{"formula": "Au9Cd3SnPb2", "sg": "R3", "xc": "DFT (LDA)", "density of states within about 0.4 eV of the Fermi level [states/eV per atom]": 0.304}
{"formula": "ZrC", "sg": "No. 71", "xc": "DFT-PBEsol", "density of states within about 0.4 eV of the Fermi level [states/eV per atom]": 0.164, "Drude plasma energy (mean over directions) [eV]": 3.181, "resistivity times mean free path, ρλ (mean over directions) [10⁻¹⁶ Ω m²]": 30.78}
{"formula": "KBi2", "sg": "Fd-3m", "case": "neutral Bi vacancy, 24-atom cell, Bi-rich", "xc": "revPBE", "remark": "doubtful: the k-mesh, or the interpolation on it, may be too coarse", "formation energy [eV]": 0.87}
{"formula": "In2AsP", "sg": "P-4m2", "xc": "PBE+D3(BJ)", "volume [Å³ per atom]": 26.9}
{"formula": "MgCdZnTe₃", "sg": "No. 156", "case": "neutral Zn_Mg (site 2 of 2), 48-atom cell, from the pure elements", "xc": "DFT-r2SCAN", "formation energy [eV]": 1.06}
{"formula": "β-MgCl2", "sg": "P-3m1", "case": "sheet, 1 layer", "xc": "rSCAN", "ionization potential [eV]": 8.69}
{"formula": "BaCuF4", "sg": "Cmc21", "case": "(010) surface, 7.1 Å film", "xc": "DFT-PBEsol", "work function [eV]": 6.03}
{"formula": "MgCd₅O₆", "sg": "No. 5", "xc": "HSE06@PBE", "computed band gap [eV]": 1.43}
{"formula": "zinc-blende CdTe", "sg": "F-43m", "case": "neutral Te interstitial, 32-atom cell, Cd-rich", "xc": "DFT-PBE", "formation energy [eV]": 2.61}
{"formula": "HfNI", "case": "two-dimensional crystal", "xc": "vdW-DF2", "electron affinity [eV]": 4.20}
{"formula": "Ba2Sc4HfZrO12", "sg": "Pm", "xc": "DFT-PBE", "remark": "doubtful: it includes the strain energy of another functional's geometry", "formation energy [eV per atom]": -3.27}
{"formula": "NbGe₂", "sg": "No. 153", "case": "neutral V_Nb, 27-atom cell, Nb-rich", "xc": "PET-MAD-S 1.6 (machine-learned potential)", "formation energy [eV]": 2.83}
{"formula": "Si₆Ge₅Sn", "sg": "No. 156", "case": "Al_Si (site 3 of 6), 5.56% Al", "xc": "DFT-r2SCAN", "density of states within about 0.4 eV of the Fermi level [states/eV per atom]": 0.085}
{"formula": "Sn₃Si₁₅Ge₁₆Sb₂", "sg": "No. 8", "case": "close pair", "xc": "DFT-PBE", "interaction energy of the pair (negative for attraction) [eV]": 0.063}
{"formula": "TiAl2", "case": "(010) film, about 12 Å thick, with Ir for the outermost Al", "xc": "DFT-PBE", "mean distance to the nearest neighbour [Å]": 2.686, "height between the outermost atoms [Å]": 10.26, "distance from a replaced site to the nearest atom of the rest of the film [Å]": 2.577}
{"formula": "Cs2HgO2", "sg": "I4/mmm", "case": "(110) surface, 9.6 Å film", "xc": "HSE06@PBE", "electron affinity [eV]": 1.33}
{"formula": "GeSi₂", "sg": "No. 164", "case": "P_Ge, under +1% of biaxial strain in the (0001) plane ({111} on the underlying cubic axes), 1 in 8", "xc": "DFT-PBE", "substitution energy [eV]": 0.42}
{"formula": "Li₂HfF₆", "sg": "No. 162", "xc": "HSE06@PBE", "computed band gap [eV]": 10.02}
{"formula": "WC-type MoN", "sg": "No. 187", "xc": "DFT-PBEsol", "density of states within about 0.2 eV of the Fermi level [states/eV per atom]": 0.553, "mean Fermi velocity [10⁵ m/s]": 6.214}
{"formula": "Ni₃Sn(100) surface", "sg": "No. 59", "case": "8.4 Å film", "xc": "DFT-PBEsol", "surface energy [J/m²]": 1.67}
{"formula": "ordered Ge₀.₇₅Si₀.₂₅", "sg": "No. 186", "case": "Sb_Si, 1 in 8", "xc": "MS2", "remark": "doubtful: it includes the strain energy of another functional's geometry", "substitution energy [eV]": 0.83}
{"formula": "Cs₄PBr", "sg": "No. 166", "case": "neutral V_Cs (next to 1 Br, 6 Cs and 3 P), 24-atom cell", "xc": "DFT-PBE", "density of states within about 0.4 eV of the Fermi level [states/eV per atom]": 0.363}
{"formula": "ordered HgSe₀.₅Te₀.₅(110) surface", "sg": "No. 26", "case": "7.7 Å film", "xc": "DFT-PBEsol", "electron affinity [eV]": 4.48}
{"formula": "NbSTe", "sg": "No. 187", "case": "Bi_S, 1 in 8", "xc": "vdW-DF2", "remark": "doubtful: it includes the strain energy of another functional's geometry", "substitution energy [eV]": 2.30}